According to HSE06 on r²SCAN geometries, an O atom (bonded to 2 In, 1 Ga and 1 Zn; 3.01 Å from the defect) at interstitial H (charge +1; as a hydroxyl; nearest metals Ga at 2.6 Å, In at 2.6 Å, Zn at 2.6 Å, Zn at 2.9 Å and Ga at 3.2 Å) in non-crystalline InGaZnO4 (remark: such values missed their lab check; a learned potential made the glass; includes a lasting rearrangement of the glass; the sign means little, as η is near 1) has a C_Q (e²qQ/h) of ¹⁷O of 4.17 MHz.